First-principles data

* a C dangling bond (backed by three Si) with added F near the interface of SiO2 on 4H-SiC(11-20), 0.9 Å into the 4H-SiC from interface 1: r2SCAN meta-GGA (remark: one site in one model; the site was built around H, so may be tight; a lower structure may be missing; not checked against measurements) ΔE_pass (molecular F₂ reference, EF at 4H-SiC midgap, negative if exothermic) -2.83 eV, passivation reaction energy (negative if exothermic) from HF, releasing 1/2 H2 (Fermi level at mid-gap of 4H-SiC) -0.02 eV
* Al on Ga's site with added F near the interface of amorphous SiO₂ on amorphous InGaZnO₄ (model 2), z = 2.3 Å into amorphous InGaZnO₄, with z = 0 at interface 1: r2SCAN meta-GGA (remark: one site in one model; the passivant doesn't stay bonded at the defect; not checked against measurements) energy of reaction for passivation, atoms referenced to F₂ molecules, Fermi energy at midgap of a-InGaZnO₄ (negative = exothermic) -2.39 eV, reaction energy of passivation by HF with release of 1/2 H₂, Fermi level at midgap of amorphous InGaZnO₄ (negative = exothermic) 0.43 eV
* an S vacancy with added 2 F near the interface of amorphous SiO2 on monolayer MoS2, 1.5 Å into the monolayer MoS2 from interface 1: HSE06+D3(BJ) (remark: one site in one model; the defect moves or rebonds away from this site; includes a wider rearrangement of the stack; not checked against measurements) passivation reaction energy (negative if exothermic) exchanging atoms with F2 molecules (Fermi level at mid-gap of monolayer MoS2) -5.59 eV, passivation reaction energy (negative if exothermic) from 2 HF, releasing H2 (Fermi level at mid-gap of monolayer MoS2) 0.22 eV
* an O vacancy with added 2 F near the interface of amorphous Al2O3 on amorphous SiO2, 0.6 Å into the amorphous Al2O3 from interface 1: r2SCAN meta-GGA (remark: one site in one model; not checked against measurements) energy of reaction for passivation, atoms referenced to F₂ molecules, Fermi energy at midgap of a-Al₂O₃ (negative = exothermic) -9.21 eV, passivation reaction energy (negative if exothermic) from 2 HF, releasing H₂, Fermi level at mid-gap of amorphous Al₂O₃ -3.57 eV
* a Si dangling bond (backed by two Si and one O) with added F near the interface of Al2O3 on Si(001), 0.6 Å into the Si from interface 1, the upper (001) face of Si against Al2O3: HISS (remark: one site in one model; the site was built around H, so may be tight; a lower structure may be missing; not checked against measurements) passivation reaction energy referenced to molecular F₂ (EF at Si mid-gap, negative = exothermic) -5.25 eV, energy of the passivation reaction consuming HF and liberating 1/2 H₂, for a Fermi level in the middle of the Si gap (negative values exothermic) -2.21 eV
* Si dangling bond (backed by three Si) with added F near the interface of SiO2 on Si(001) (model 3), 0.9 Å from interface 2 on the Si side: r2SCAN meta-GGA (remark: one site in one model; the site was built around H, so may be tight; a lower structure may be missing; not checked against measurements) passivation reaction energy referenced to molecular F₂ (EF at Si mid-gap, negative = exothermic) -4.80 eV, energy of the passivation reaction consuming HF and liberating 1/2 H₂, for a Fermi level in the middle of the Si gap (negative values exothermic) -1.98 eV
* O vacancy with added F near the interface of Al2O3 on As-terminated In0.5Ga0.5As(001), 1.0 Å into the amorphous Al2O3 from interface 1, the upper As-terminated (001) face of In0.5Ga0.5As against Al2O3: r2SCAN meta-GGA (remark: one site in one model; includes a wider rearrangement of the stack; not checked against measurements) passivation reaction energy Er (products minus reactants) using F₂ molecules as the reference, with the Fermi level halfway between the In₀.₅Ga₀.₅As band edges -4.18 eV, passivation reaction energy (negative if exothermic) from HF, releasing 1/2 H2 (Fermi level at mid-gap of In0.5Ga0.5As) -1.36 eV
* Ga dangling bond (backed by three N) with added F near the interface of Al2SiO5 on GaN(0001), Ga-face GaN(0001)/Al₂SiO₅, interface no. 1, 0.8 Å on the GaN side: HISS (remark: one site in one model; the site was built around H, so may be tight; a lower structure may be missing; the passivant also bonds to other atoms; not checked against measurements) passivation reaction energy Er (products minus reactants) using F₂ molecules as the reference, with the Fermi level halfway between the GaN band edges -3.50 eV, passivation reaction energy (negative if exothermic) from HF, releasing 1/2 H2 (Fermi level at mid-gap of GaN) -0.46 eV
* O vacancy with added F near the amorphous HfO₂/amorphous In₃GaZn₂O₈ interface, z = 2.9 Å into amorphous In₃GaZn₂O₈, with z = 0 at interface 1: HISS (remark: one site in one model; includes a wider rearrangement of the stack; a lower structure may be missing; not checked against measurements) energy of reaction for passivation, atoms referenced to F₂ molecules, Fermi energy at midgap of a-In₃GaZn₂O₈ (negative = exothermic) -3.20 eV, reaction energy of passivation by HF with release of 1/2 H₂, Fermi level at midgap of amorphous In₃GaZn₂O₈ (negative = exothermic) -0.16 eV
* V_O with 2 added F near the a-Al₂O₃/a-InGaZn₄O₇ interface, z = 0.1 Å into amorphous Al₂O₃, with z = 0 at interface 1: HISS (remark: one site in one model; a nearby site is lower; a lower state of another sort isn't counted; a lower structure may be missing; not checked against measurements) energy of reaction for passivation, atoms referenced to F₂ molecules, Fermi energy at midgap of a-InGaZn₄O₇ (negative = exothermic) -6.87 eV, passivation reaction energy (negative if exothermic) from 2 HF, releasing H₂, Fermi level at mid-gap of amorphous InGaZn₄O₇ -0.79 eV
* O-deficient site (V_O) with 2 F added, close to the monoclinic HfO₂(001)/a-SiO₂ interface, located in the monoclinic-phase HfO₂, 0.2 Å off interface #1: r2SCAN meta-GGA (remark: one site in one model; the defect moves or rebonds away from this site; includes a wider rearrangement of the stack; not checked against measurements) passivation reaction energy (negative if exothermic) exchanging atoms with F2 molecules (Fermi level at mid-gap of monoclinic HfO2) -7.64 eV, passivation reaction energy (negative if exothermic) from 2 HF, releasing H2 (Fermi level at mid-gap of monoclinic HfO2) -2.00 eV
* O vacancy with added F near the amorphous Al₂O₃/amorphous InGaZnO₄ interface, z = 1.2 Å into amorphous Al₂O₃, with z = 0 at interface 1: HSE06 hybrid DFT (remark: one site in one model; includes a wider rearrangement of the stack; a lower structure may be missing; not checked against measurements) energy of reaction for passivation, atoms referenced to F₂ molecules, Fermi energy at midgap of a-InGaZnO₄ (negative = exothermic) -2.49 eV, reaction energy of passivation by HF with release of 1/2 H₂, Fermi level at midgap of amorphous InGaZnO₄ (negative = exothermic) 0.42 eV
* V_O with 2 added F near the a-HfO₂/a-InGaZnO₄ interface, z = 2.4 Å into amorphous InGaZnO₄, with z = 0 at interface 1: HSE06 hybrid DFT (remark: one site in one model; includes a wider rearrangement of the stack; a lower structure may be missing; not checked against measurements) energy of reaction for passivation, atoms referenced to F₂ molecules, Fermi energy at midgap of a-InGaZnO₄ (negative = exothermic) -3.98 eV, passivation reaction energy (negative if exothermic) from 2 HF, releasing H₂, Fermi level at mid-gap of amorphous InGaZnO₄ 1.83 eV
* O vacancy with added F near the amorphous HfO₂/amorphous In₂O₃ interface, z = 0.6 Å into amorphous In₂O₃, with z = 0 at interface 1: r2SCAN meta-GGA (remark: one site in one model; a lower structure may be missing; not checked against measurements) energy of reaction for passivation, atoms referenced to F₂ molecules, Fermi energy at midgap of a-In₂O₃ (negative = exothermic) -3.42 eV, reaction energy of passivation by HF with release of 1/2 H₂, Fermi level at midgap of amorphous In₂O₃ (negative = exothermic) -0.60 eV
* V_O with 2 added F near the a-HfO₂/a-InGaZn₄O₇ interface, z = 1.8 Å into amorphous HfO₂, with z = 0 at interface 1: r2SCAN meta-GGA (remark: one site in one model; the defect moves or rebonds away from this site; a lower structure may be missing; not checked against measurements) energy of reaction for passivation, atoms referenced to F₂ molecules, Fermi energy at midgap of a-InGaZn₄O₇ (negative = exothermic) -4.96 eV, passivation reaction energy (negative if exothermic) from 2 HF, releasing H₂, Fermi level at mid-gap of amorphous InGaZn₄O₇ 0.67 eV
* Si dangling bond (backed by two Si and one O) with added F near the interface of HfO2/SiO2 on Si(001) (model 2), 0.6 Å into the silicon from its lower (001) interface with SiO₂ (interface 4): r2SCAN meta-GGA (remark: one site in one model; the site was built around H, so may be tight; a lower structure may be missing; not checked against measurements) passivation reaction energy referenced to molecular F₂ (EF at Si mid-gap, negative = exothermic) -5.46 eV, energy of the passivation reaction consuming HF and liberating 1/2 H₂, for a Fermi level in the middle of the Si gap (negative values exothermic) -2.64 eV
* O vacancy with added F near the amorphous HfO₂/amorphous InGa₃Zn₂O₈ interface, z = 2.5 Å into amorphous InGa₃Zn₂O₈, with z = 0 at interface 1: HSE06 hybrid DFT (remark: one site in one model; includes a wider rearrangement of the stack; a lower structure may be missing; not checked against measurements) energy of reaction for passivation, atoms referenced to F₂ molecules, Fermi energy at midgap of a-InGa₃Zn₂O₈ (negative = exothermic) -2.79 eV, reaction energy of passivation by HF with release of 1/2 H₂, Fermi level at midgap of amorphous InGa₃Zn₂O₈ (negative = exothermic) 0.11 eV
* O vacancy with added F near the interface of orthorhombic Hf0.5Zr0.5O2(100) on amorphous SiO2, 0.7 Å beyond interface 1, inside orthorhombic Hf₀.₅Zr₀.₅O₂: r2SCAN meta-GGA (remark: one site in one model; not checked against measurements) passivation reaction energy (negative if exothermic) exchanging atoms with F2 molecules (Fermi level at mid-gap of orthorhombic Hf0.5Zr0.5O2) -4.88 eV, passivation reaction energy (negative if exothermic) from HF, releasing 1/2 H2 (Fermi level at mid-gap of orthorhombic Hf0.5Zr0.5O2) -2.06 eV
* Si dangling bond (backed by two O and one Si) with added F near the interface of SiO2 on Si0.75Ge0.25(110) strained to Si, z = 1.4 Å into amorphous SiO₂, with z = 0 at interface 1: HISS (remark: one site in one model; the site was built around H, so may be tight; a lower structure may be missing; not checked against measurements) passivation reaction energy Er (products minus reactants) using F₂ molecules as the reference, with the Fermi level halfway between the Si₀.₇₅Ge₀.₂₅ band edges -6.03 eV, passivation reaction energy (negative if exothermic) from HF, releasing 1/2 H2 (Fermi level at mid-gap of Si0.75Ge0.25) -2.99 eV
* complex of one oxygen vacancy and 2 additional fluorine atoms near the boundary between an amorphous Al₂O₃ film and bixbyite-phase In₂O₃(001), z = 5.2 Å into amorphous Al₂O₃, with z = 0 at interface 1: HSE06 hybrid DFT (remark: one site in one model; a nearby site is lower; a lower state of another sort isn't counted; a lower structure may be missing; not checked against measurements) energy change on passivation, with atoms drawn from or returned to molecular F₂ and the Fermi energy at the bandgap center of bixbyite-phase In₂O₃ (negative if energy is released) -6.30 eV, passivation reaction energy (negative if exothermic) from 2 HF, releasing H2 (Fermi level at mid-gap of bixbyite In2O3) -0.49 eV
* a Ga dangling bond (backed by three N) with added F near the interface of SiO2 on the polar faces of Al0.25Ga0.75N, 0.5 Å into the Al0.25Ga0.75N from interface 1, the metal face, (0001), of Al0.25Ga0.75N against SiO2: HISS (remark: one site in one model; the site was built around H, so may be tight; a lower structure may be missing; the passivant doesn't stay bonded at the defect; the defect moves or rebonds away from this site; not checked against measurements) passivation reaction energy Er (products minus reactants) using F₂ molecules as the reference, with the Fermi level halfway between the Al₀.₂₅Ga₀.₇₅N band edges -4.42 eV, passivation reaction energy (negative if exothermic) from HF, releasing 1/2 H2 (Fermi level at mid-gap of Al0.25Ga0.75N) -1.38 eV
* V_O with 2 added F near the a-Al₂O₃/a-In₃GaZn₂O₈ interface, z = 0.4 Å into amorphous Al₂O₃, with z = 0 at interface 1: r2SCAN meta-GGA (remark: one site in one model; a lower structure may be missing; not checked against measurements) energy of reaction for passivation, atoms referenced to F₂ molecules, Fermi energy at midgap of a-In₃GaZn₂O₈ (negative = exothermic) -5.32 eV, passivation reaction energy (negative if exothermic) from 2 HF, releasing H₂, Fermi level at mid-gap of amorphous In₃GaZn₂O₈ 0.32 eV